| Crystal | Symmetry | System | Theory | Result | lab value |
|---|---|---|---|---|---|
| Nb5SbSe3 | Cm | (010) facet | RPBE | E_ad of H using RPBE -0.91 eV | - |
| intermetallic Pd12Ag6Tl | R-3 | (0001) facet | r²SCAN | work function φ 4.92 eV | - |
| intermetallic Ta3W5Pt | P4/nmm | - | r²SCAN | ρ 18.56 g/cc; signed distance to the hull of all other phases (positive above) 15 meV atom⁻¹; cohesive energy (E_coh) 7.93 eV per atom; DOS at E_F 0.34 per eV per atom | - |
| BaCaSiO4 | P3 | - | r²SCAN | net spin moment 0.00 Bohr magnetons per atom | - |
| BaSr2(O2)3 | P-1 | - | HSE06 | computed min. direct gap 4.54 eV; computed band gap with SOC 4.54 eV | - |
| La2SnO (lanthanum tin oxide) | I-42d | (310) facet | r²SCAN | surface formation energy 0.70 J m⁻² | - |
| Y5GaTe4 | C2/c | - | r2SCAN+rVV10 | ρ 5.96 g/cc; signed distance to the hull of all other phases (positive above) 15 meV atom⁻¹; cohesive energy (E_coh) 4.93 eV per atom; DOS at E_F 0.38 per eV per atom | - |
| Ti4Sn11MoO32 (titanium tin molybdenum oxide) | Fmmm | - | r2SCANh | formation energy per atom -2.22 eV per atom | - |
| Ba2ScInTe5 (barium scandium indium telluride) | Cmc2_1 | - | HSE06 | computed min. direct gap 1.50 eV; computed band gap with SOC 1.23 eV | - |
| Tc5Si3 (technetium silicide) | I4/mcm | - | r²SCAN | formation energy per atom -0.43 eV per atom | - |
| intermetallic ThRu2Ga2 | Fddd | - | r²SCAN | atomic volume 18.8 Å3/atom | - |
| PdGe2 | Pa-3 | - | r2SCAN+rVV10 | net spin moment 0.00 Bohr magnetons per atom | - |
| Fe2RhBO6 | Pna21 | - | r2SCAN+U | K_0 208 GPa | - |
| Co2Ge3Te | P2_1/c | - | r²SCAN | atomic volume 17.3 Å3/atom | - |
| Sr3B2N4 | Pm-3m | - | r2SCAN+rVV10 | ρ 3.85 g/cc; signed distance to the hull of all other phases (positive above) 7 meV atom⁻¹; cohesive energy (E_coh) 5.50 eV per atom | Sr3B2N4 (α, cubic, Im-3m): density 3.8 g/cm³ (calculated from X-ray cell) |
| NaZr3Nb6N6S6 | P-31m | - | r²SCAN | formation energy per atom -1.51 eV per atom | - |